Simulation summary

Q: What does rev-vdW-DF2 give for H₂ adsorbed on a (110) molybdenum surface already carrying 1.7 acetylacetonate groups per square nanometer (1.75 nm² cell, acac: acetylacetonate) (remark: the search may have missed a lower arrangement of the layer)?
A: The shortest bond from adsorbate H to surface Mo is 1.90 Å and the H-H bond length within the adsorbate is 0.88 Å.